Computed values

1. WFeCo (Imma, no. 74): r2SCAN meta-GGA imaginary dielectric function ε_2 (interband only) at 0.5 eV 74, imaginary dielectric function ε_2 (interband only) at 0.75 eV 68, imaginary dielectric function ε_2 (interband only) at 1 eV 52, imaginary dielectric function ε_2 (interband only) at 1.25 eV 40, imaginary dielectric function ε_2 (interband only) at 1.5 eV 36, imaginary dielectric function ε_2 (interband only) at 2 eV 26
2. SrLaFe2O6 (R32): r²SCAN+U imaginary dielectric function ε_2 (interband only) at 3 eV 3.7, imaginary dielectric function ε_2 (interband only) at 5 eV 1.4
3. LaAu2Al3 (P6/mmm, no. 191): r2SCAN meta-GGA imaginary dielectric function ε_2 (interband only) at 0.5 eV 46, imaginary dielectric function ε_2 (interband only) at 0.75 eV 44, imaginary dielectric function ε_2 (interband only) at 1 eV 30, imaginary dielectric function ε_2 (interband only) at 1.25 eV 24, imaginary dielectric function ε_2 (interband only) at 1.5 eV 24, imaginary dielectric function ε_2 (interband only) at 2 eV 20
4. Ca2Cu5Al12 (R-3m): r2SCAN meta-GGA imaginary dielectric function ε_2 (interband only) at 0.5 eV 93, imaginary dielectric function ε_2 (interband only) at 0.75 eV 86, imaginary dielectric function ε_2 (interband only) at 1 eV 65, imaginary dielectric function ε_2 (interband only) at 1.25 eV 48, imaginary dielectric function ε_2 (interband only) at 1.5 eV 43, imaginary dielectric function ε_2 (interband only) at 2 eV 32
5. YPtZn3 (P21/m, no. 11): r2SCAN meta-GGA imaginary dielectric function ε_2 (interband only) at 3 eV 10, imaginary dielectric function ε_2 (interband only) at 5 eV 7.0
6. L12 HfRh3: r2SCAN meta-GGA imaginary dielectric function ε_2 (interband only) at 0.5 eV 30, imaginary dielectric function ε_2 (interband only) at 0.75 eV 30, imaginary dielectric function ε_2 (interband only) at 1 eV 58, imaginary dielectric function ε_2 (interband only) at 1.25 eV 46, imaginary dielectric function ε_2 (interband only) at 1.5 eV 36, imaginary dielectric function ε_2 (interband only) at 2 eV 17
7. In5Sn2 (C2/m): r2SCAN meta-GGA imaginary dielectric function ε_2 (interband only) at 0.5 eV 148, imaginary dielectric function ε_2 (interband only) at 0.75 eV 65, imaginary dielectric function ε_2 (interband only) at 1 eV 45, imaginary dielectric function ε_2 (interband only) at 1.25 eV 38, imaginary dielectric function ε_2 (interband only) at 1.5 eV 32, imaginary dielectric function ε_2 (interband only) at 2 eV 25
8. ScHfNi2Al4 (Amm2, no. 38): r2SCAN meta-GGA imaginary dielectric function ε_2 (interband only) at 3 eV 12, imaginary dielectric function ε_2 (interband only) at 5 eV 11
9. Mg5Hf3 (P4/mmm, no. 123): r2SCAN meta-GGA imaginary dielectric function ε_2 (interband only) at 0.5 eV 62, imaginary dielectric function ε_2 (interband only) at 0.75 eV 54, imaginary dielectric function ε_2 (interband only) at 1 eV 66, imaginary dielectric function ε_2 (interband only) at 1.25 eV 78, imaginary dielectric function ε_2 (interband only) at 1.5 eV 57, imaginary dielectric function ε_2 (interband only) at 2 eV 19
10. ordered Mg0.5Zn1.5Pt (P6/mmm, no. 191): r2SCAN meta-GGA imaginary dielectric function ε_2 (interband only) at 3 eV 6.5, imaginary dielectric function ε_2 (interband only) at 5 eV 6.2
11. Mg2Hf4CN (P-3m1, no. 164): r2SCAN meta-GGA imaginary dielectric function ε_2 (interband only) at 3 eV 9.9, imaginary dielectric function ε_2 (interband only) at 5 eV 7.7
12. Sc4CO3 (Pm-3m, no. 221): r2SCAN meta-GGA imaginary dielectric function ε_2 (interband only) at 0.5 eV 28, imaginary dielectric function ε_2 (interband only) at 0.75 eV 20, imaginary dielectric function ε_2 (interband only) at 1 eV 5.2, imaginary dielectric function ε_2 (interband only) at 1.25 eV 3.6, imaginary dielectric function ε_2 (interband only) at 1.5 eV 4.0, imaginary dielectric function ε_2 (interband only) at 2 eV 1.8
13. CaFeCoC2 (I-4m2): r2SCAN meta-GGA imaginary dielectric function ε_2 (interband only) at 3 eV 8.9, imaginary dielectric function ε_2 (interband only) at 5 eV 9.1
14. Zr3Zn2Al4 (C2/m, no. 12): r2SCAN meta-GGA imaginary dielectric function ε_2 (interband only) at 3 eV 15, imaginary dielectric function ε_2 (interband only) at 5 eV 12
15. YRh4Ge6 (I-42m): r2SCAN meta-GGA imaginary dielectric function ε_2 (interband only) at 3 eV 19, imaginary dielectric function ε_2 (interband only) at 5 eV 11
16. Mo2NiRh (Pmmn): r2SCAN meta-GGA imaginary dielectric function ε_2 (interband only) at 0.5 eV 118, imaginary dielectric function ε_2 (interband only) at 0.75 eV 69, imaginary dielectric function ε_2 (interband only) at 1 eV 56, imaginary dielectric function ε_2 (interband only) at 1.25 eV 43, imaginary dielectric function ε_2 (interband only) at 1.5 eV 40, imaginary dielectric function ε_2 (interband only) at 2 eV 34
17. YCuSn (P63/mmc, no. 194): r2SCAN meta-GGA imaginary dielectric function ε_2 (interband only) at 3 eV 9.3, imaginary dielectric function ε_2 (interband only) at 5 eV 9.5
18. Mg8Zn2In (C2/m, no. 12): r2SCAN meta-GGA imaginary dielectric function ε_2 (interband only) at 3 eV 5.4, imaginary dielectric function ε_2 (interband only) at 5 eV 1.0
19. MgCu3 (I4/mmm): r2SCAN meta-GGA imaginary dielectric function ε_2 (interband only) at 3 eV 10, imaginary dielectric function ε_2 (interband only) at 5 eV 5.2
20. MgAgIn (I4mm, no. 107): r2SCAN meta-GGA imaginary dielectric function ε_2 (interband only) at 0.5 eV 33, imaginary dielectric function ε_2 (interband only) at 0.75 eV 44, imaginary dielectric function ε_2 (interband only) at 1 eV 50, imaginary dielectric function ε_2 (interband only) at 1.25 eV 29, imaginary dielectric function ε_2 (interband only) at 1.5 eV 22, imaginary dielectric function ε_2 (interband only) at 2 eV 30
21. SrSn6Bi2 (C2/m): r²SCAN+rVV10 imaginary dielectric function ε_2 (interband only) at 3 eV 14, imaginary dielectric function ε_2 (interband only) at 5 eV 5.1
22. Pd3AuSn2 (P-3m1, no. 164): r2SCAN meta-GGA imaginary dielectric function ε_2 (interband only) at 3 eV 8.4, imaginary dielectric function ε_2 (interband only) at 5 eV 8.7
23. Mg2NiGe2 (C2/m, no. 12): r2SCAN meta-GGA imaginary dielectric function ε_2 (interband only) at 0.5 eV 43, imaginary dielectric function ε_2 (interband only) at 0.75 eV 26, imaginary dielectric function ε_2 (interband only) at 1 eV 17, imaginary dielectric function ε_2 (interband only) at 1.25 eV 16, imaginary dielectric function ε_2 (interband only) at 1.5 eV 13, imaginary dielectric function ε_2 (interband only) at 2 eV 19
24. MnAgAuAl (F-43m): r2SCAN meta-GGA imaginary dielectric function ε_2 (interband only) at 0.5 eV 26, imaginary dielectric function ε_2 (interband only) at 0.75 eV 13, imaginary dielectric function ε_2 (interband only) at 1 eV 11, imaginary dielectric function ε_2 (interband only) at 1.25 eV 16, imaginary dielectric function ε_2 (interband only) at 1.5 eV 20, imaginary dielectric function ε_2 (interband only) at 2 eV 5.8
25. La3InTe2 (Immm, no. 71): r²SCAN+rVV10 imaginary dielectric function ε_2 (interband only) at 0.5 eV 33, imaginary dielectric function ε_2 (interband only) at 0.75 eV 28, imaginary dielectric function ε_2 (interband only) at 1 eV 22, imaginary dielectric function ε_2 (interband only) at 1.25 eV 16, imaginary dielectric function ε_2 (interband only) at 1.5 eV 13, imaginary dielectric function ε_2 (interband only) at 2 eV 8.6
26. Sc3Pt4In (R-3m, no. 166): r2SCAN meta-GGA imaginary dielectric function ε_2 (interband only) at 3 eV 6.1, imaginary dielectric function ε_2 (interband only) at 5 eV 14
27. BaMg10Al2 (Fmmm, no. 69): r2SCAN meta-GGA imaginary dielectric function ε_2 (interband only) at 0.5 eV 110, imaginary dielectric function ε_2 (interband only) at 0.75 eV 86, imaginary dielectric function ε_2 (interband only) at 1 eV 63, imaginary dielectric function ε_2 (interband only) at 1.25 eV 53, imaginary dielectric function ε_2 (interband only) at 1.5 eV 39, imaginary dielectric function ε_2 (interband only) at 2 eV 19
28. Ag9In2Sn (P4/mmm, no. 123): r2SCAN meta-GGA imaginary dielectric function ε_2 (interband only) at 0.5 eV 64, imaginary dielectric function ε_2 (interband only) at 0.75 eV 34, imaginary dielectric function ε_2 (interband only) at 1 eV 35, imaginary dielectric function ε_2 (interband only) at 1.25 eV 24, imaginary dielectric function ε_2 (interband only) at 1.5 eV 14, imaginary dielectric function ε_2 (interband only) at 2 eV 5.2
29. Y5Mg4Al (P4/mmm): r2SCAN meta-GGA imaginary dielectric function ε_2 (interband only) at 0.5 eV 41, imaginary dielectric function ε_2 (interband only) at 0.75 eV 23, imaginary dielectric function ε_2 (interband only) at 1 eV 24, imaginary dielectric function ε_2 (interband only) at 1.25 eV 25, imaginary dielectric function ε_2 (interband only) at 1.5 eV 25, imaginary dielectric function ε_2 (interband only) at 2 eV 17
30. Sc2Pt3In2 (C2/m): r2SCAN meta-GGA imaginary dielectric function ε_2 (interband only) at 0.5 eV 64, imaginary dielectric function ε_2 (interband only) at 0.75 eV 38, imaginary dielectric function ε_2 (interband only) at 1 eV 34, imaginary dielectric function ε_2 (interband only) at 1.25 eV 24, imaginary dielectric function ε_2 (interband only) at 1.5 eV 15, imaginary dielectric function ε_2 (interband only) at 2 eV 20
31. Na3Ag2Sn4 (C2/m, no. 12): r2SCAN meta-GGA imaginary dielectric function ε_2 (interband only) at 0.5 eV 12, imaginary dielectric function ε_2 (interband only) at 0.75 eV 15, imaginary dielectric function ε_2 (interband only) at 1 eV 11, imaginary dielectric function ε_2 (interband only) at 1.25 eV 10, imaginary dielectric function ε_2 (interband only) at 1.5 eV 12, imaginary dielectric function ε_2 (interband only) at 2 eV 24
32. Mg5Pd4Ag (P4/mmm, no. 123): r2SCAN meta-GGA imaginary dielectric function ε_2 (interband only) at 3 eV 5.8, imaginary dielectric function ε_2 (interband only) at 5 eV 3.8